Computed values

N2H4 adsorbed on Ru(10-15) precovered with 1.8 PhEt per nm² (1.69 nm² cell, PhEt: ethylbenzene) was studied in optB88-vdW//rev-vdW-DF2 (remark: the same calculation in rev-vdW-DF2 missed its lab check on clean surfaces), where its adsorption energy (negative if bound) equals -1.43 eV.

F-43m GaSb with [Ge_Sb] = 1.1×10²¹ cm⁻³ (6.25% of Sb sites) (periodic dopant array, charge state q = 0, cell fixed to the undoped r2SCAN+rVV10 lattice, no SOC) was studied in TASK on r2SCAN geometries (remark: not checked against measurements), where its band velocity relative to the undoped band's (corrected for the array's band folding, at the Fermi surface) equals 1, its spectral weight kept by the unfolded band (at the Fermi surface) equals 97 %, its share of the band on Ge (at the Fermi surface) equals 4.9 % and its share of the band on the replaced atom before doping (at the Fermi surface) equals 4.8 %.

Within harmonic transition-state theory on rev-vdW-DF2, SiH₂I₂(a) → SiH₂I(a) + I(a) on Si-terminated CoSi₂(111) predosed to a coverage of 9.0 Cl atoms/nm² (cell cross-section 1.12 nm^2) (remark: this method missed its lab check on clean surfaces' barriers; the surface itself rearranges; the layer rearranges into a higher form than its reference, and a lower one may exist; may include a further rebuilding of the surface; only an estimate, as no saddle converged) is found to have a log10 of the backward rate constant in s⁻¹ (300 °C, per site at unit coverages) of 5.0.

Cl_i in a-In-Ga-Zn-O (In:Ga:Zn = 1:1:2) (where the charge -1 state is a chloride ion with Cl bound to one Zn at 2.34 Å and another at 2.38 Å, Fermi energy at the conduction band edge, relative to half a Cl₂ molecule) was studied in HISS (remark: a learned potential made the glass; not checked against measurements; one site in one model), where its formation energy (charge -1) equals -2.11 eV.

Within RPBE on r2SCAN+rVV10 geometries, a shorted FeCAP made of (111)-oriented Pca21 HfO₂ and Ru(0001) electrodes (6 cation planes thick, hcp Ru strained to fit the film, abrupt single-domain model, polarization counted from cubic fluorite, with 1/2 O removed for each outermost cation at its top interface, polarized toward the top interface) (remark: not checked against measurements) is found to have a shift of the top interface's electron barrier from the stoichiometric interface's of -0.44 eV.

Within r2SCAN+rVV10, ZrS₂ (zirconium(IV) sulfide) (P3̄m1) (1T stacking) is found to have a Bader charge of S (on the site beside 3 Zr) of -1.08 e and a Bader charge of Zr (on the site beside 6 S) of 2.17 e.

A free-standing 1.14 nm thick (111) film of TaN (tantalum mononitride) (Fm3̄m) (conduction along [12̄1] at 300 K, 9 layers of atoms, each face ending in tantalum) was studied in PBEsol + non-self-consistent spin-orbit coupling on rescaled r2SCAN geometries (remark: not checked against measurements), where its ballistic conductance per width equals 13.3 G₀/nm, its ballistic conductance per cross-sectional area equals 0.904 ×10¹⁵ S/m², its ratio to the bulk's ballistic conductance per area equals 0.570 and its ratio to the bulk's conductivity (at the same constant relaxation time) equals 0.332.

Gallium-site lithium in beta-gallia (charge +1, spin 3/2, on the Ga site with 4 O at a mean 1.84 Å, about Cs symmetry, nucleus: O with 2 Ga at 1.89 to 2.01 Å and 1 Li at 1.92 Å, 2.98 Å from the atom with the most spin, mean of 2 alike) was studied in PBEsol on HSE06 geometries (remark: the ground state is unsure), where its isotropic ¹⁷O hyperfine coupling a equals -10.8 MHz, its axial ¹⁷O hyperfine coupling b (A∥ = a + 2b) equals -31.8 MHz, its quadrupole coupling eQVzz/h of ¹⁷O equals -7.84 MHz and its net spin on the atom (in its Voronoi cell) equals 0.637 electrons.

Within DD-PBE0 on HSE06 geometries, C on O's site next to Ti on Hf's site in monoclinic HfO2 (P21/c) (charge +1, spin 1/2, on the O site with 3 Hf at a mean 2.08 Å, about C1 symmetry, nucleus: Ti with 1 C at 1.96 Å and 6 O at 1.99 to 2.23 Å, part of the defect, 1.96 Å from the atom with the most spin) (remark: this charge is never the stable one) is found to have a net spin on the atom (in its Voronoi cell) of 0.091 electrons.

Within DD-PBE0 on HSE06 geometries, yttrium-site copper in cubic yttrium(III) oxide (charge +1, spin 1/2, on the Y site with 6 O at a mean 2.28 Å, about C1 symmetry, nucleus: Y with 6 O at 2.20 to 2.29 Å, 2.27 Å from the atom with the most spin) is found to have a net spin on the atom (in its Voronoi cell) of -0.011 electrons.

the elementary step MoO₂Cl₂* → MoO₂Cl* + Cl* on tetragonal MoSi₂(112) (Si termination) with N(CH₃)₂ pre-adsorbed at 4.0 per nm² (cell cross-section 1.24 nm^2) was studied in rev-vdW-DF2 (remark: this method missed its lab check on clean surfaces' barriers; the saddle has no imaginary mode on a rigid slab; the surface itself rearranges), where its energy of the transition state less that on the clean surface, both relative to the gas equals 0.31 eV.

the surface reaction Ir(acac)(CO)₂* -> Ir(acac)(CO)* + CO* on the (211) surface of Ir precovered with 6.6 CH₃ per nm² (1.82 nm² cell, acac: acetylacetonate) was studied in r2SCAN+rVV10//rev-vdW-DF2 (remark: the same calculation in rev-vdW-DF2 missed its lab check on clean surfaces' barriers), where its activation barrier from the adsorbed reactant equals 0.06 eV, its energy of the transition state relative to the gas-phase reactant equals -2.13 eV and its energy of the transition state less that on the clean surface, both relative to the gas equals 2.97 eV.

A Si dangling bond (backed by two Si and one Ge, a centre of the Pb family) near the interface of SiO2 on Si0.5Ge0.5(001) strained to Si (0.9 Å into the Si0.5Ge0.5 from interface 1, total charge 0, reaction: Si• + HF → Si-F + H) was studied in r²SCAN (remark: one path at one site in one model; the released atom ends up bonded, not free; an end point may not be fully relaxed; not checked against measurements), where its energy of the initial state relative to the neutral dangling bond alone and HF in the gas equals -0.30 eV.

S substituting for Cu at the coincidence interface of Al-terminated θ-CuAl2(001) with TiN(001) (one solute atom per 0.72 nm², matched at 1:4 surface cells, rotated by 0°, TiN strained by 0.3% and 0.3%) was studied in r²SCAN (remark: not checked against measurements; an idealized interface, with no sites tried inside the TiN), where its free-surface segregation energy from its most stable form, off the lattice sites beside an empty Cu site, in bulk CuAl2 (negative if bound) (solute on the CuAl2 fracture surface) equals -2.41 eV.

a hydroxylated tetragonal SrTiO₃(001) surface with SrO termination in reconstructed form, carrying OH that bridge two Sr and lattice OH, after 5.0 HF per nm² have adsorbed (1.21 nm^2 surface supercell) was studied in r2SCAN+rVV10 (remark: a rebuilt layer, which a real surface needn't reach), where its number of broken back bonds in the cell equals 2.

Within r²SCAN, vanadium (V, which isn't a vacancy) on Ti's site in anatase TiO2 (I41/amd) (net spin 0 μB at charge +1 and 1 μB at charge 0) (remark: the host also self-traps holes; such energies were too low in their lab check) is found to have a vertical emission energy if radiative (hole capture at charge 0) of 1.06 eV.